HfGe2O6 [No. 15], (110) slab, terminated by GeO2 over O, from the bulk band edges
functional: r2SCAN meta-GGA
VBM depth below vacuum: 8.28 eV

SiB3 [Imma], (011) surface, ending in 2 B over SiB3, from the bulk band edges
functional: r2SCAN meta-GGA
VBM depth below vacuum: 6.25 eV

strontium copper fluoride (Sr2CuF6) [No. 64], (110) slab, terminated by half a plane of F over Sr, from the bulk band edges
functional: r2SCAN meta-GGA
VBM depth below vacuum: 6.25 eV

Cu2ZnSiTeS3 [Cm], (010) surface, ending in S over Cu, from the bulk band edges
functional: r2SCAN meta-GGA
VBM depth below vacuum: 5.36 eV

barium magnesium cobalt fluoride (BaMgCoF6) [No. 15], (111) slab, terminated by F over Co and F, from the bulk band edges
functional: r2SCAN+U
VBM depth below vacuum: 6.43 eV

NaPTeO5 [No. 2], (100) slab, terminated by TeO2 over O, from the bulk band edges
functional: HSE06 hybrid DFT
VBM depth below vacuum: 6.99 eV

bismuth platinate pyrochlore, (111) slab, terminated by 3 O over BiPt3, from the bulk band edges
functional: r2SCAN meta-GGA
VBM depth below vacuum: 4.85 eV

praseodymium yttrium sulfide (PrY3S6) [No. 11], (100) slab, terminated by S over Y, from the bulk band edges
functional: HSE06 hybrid DFT
remark: 4f levels left out
VBM depth below vacuum: 5.66 eV

BaCuTeF [No. 129], (100) slab, terminated by BaCuTeF over BaCuTeF, from the bulk band edges
functional: HSE06 hybrid DFT
VBM depth below vacuum: 3.81 eV

manganese gallium fluoride (MnGa2F6) [No. 15], (010) slab, terminated by 2 F over 2 F and 2 Ga, from the bulk band edges
functional: HSE06 hybrid DFT
VBM depth below vacuum: 7.95 eV

Cu2GaAlTe4 [I-42m], (001) surface, ending in half a plane of Cu over 2 Te, from the bulk band edges
functional: r2SCAN+rVV10
VBM depth below vacuum: 4.53 eV

CaCrP2O7 [No. 2], (101) slab, terminated by 2 O over Cr, from the bulk band edges
functional: r2SCAN+U
VBM depth below vacuum: 5.42 eV

CuBS2 [I-42d], (110) surface, ending in S over CuB, from the bulk band edges
functional: r2SCAN meta-GGA
VBM depth below vacuum: 5.31 eV

chalcopyrite In0.5Ga0.5Sb, (110) slab, terminated by Sb over InGa, from the bulk band edges
functional: HSE06 hybrid DFT
VBM depth below vacuum: 4.80 eV

calcium gallium phosphide (Ca3Ga2P4) [No. 15], (100) slab, terminated by Ga over P, from the bulk band edges
functional: HSE06 hybrid DFT
VBM depth below vacuum: 4.40 eV

magnesium nickel oxide (MgNi2O4) [No. 88], (001) slab, terminated by Mg over 2 O, from the bulk band edges
functional: HSE06 hybrid DFT
VBM depth below vacuum: 5.63 eV